Formula & System & Method & Remark & log10 of the rate constant from the adsorbed state in s⁻¹ at 250 °C \\
\hline
aminated m-HfO2(001) (3.8 μ-NH2 and 3.8 μ-OH per nm²) & reaction O-H* + SiMe3(NMe2) → O-SiMe3* + HNMe2 (SiMe3(NMe2) = (dimethylamino)trimethylsilane), cell footprint 1.06 nm², gas pressure set to 10 Pa & transition-state theory on ωB97M-V//r2SCAN+rVV10 & r2SCAN+rVV10 missed its lab check on sticking probabilities; a lower path may exist; the slab has a lower form; with estimated vibrations & -11.2 \\
amorphous SiO2 with 4.1 OH/nm² & reaction [C5H9O2]* + HfCl4 → Cl* + [C5H9O2]HfCl3 at a full inhibitor layer of pivalic acid (bound by tBuCOOH + OH* → C5H9O2* + H2O; 2.8 per nm²), less one molecule per cell,, cell footprint 1.45 nm², gas pressure set to 10 Pa & transition-state theory on ωB97M-V//r2SCAN+rVV10 & not checked against measurements; one patch of a glass that a learned potential made; the slab has a lower form; with estimated vibrations & -1.5 \\